1. Ti4MnIn3 (P4/mmm): r2SCAN meta-GGA mean Bader charge (Ti) 0.95 e, mean Bader charge (Mn) -1.30 e, mean Bader charge (In) -0.83 e
2. Sr$_2$ZnSn$_3$ (#8), 119Sn Mössbauer spectroscopy: r2SCAN meta-GGA mean isomer shift against CaSnO3 or SnO2 1.99 mm/s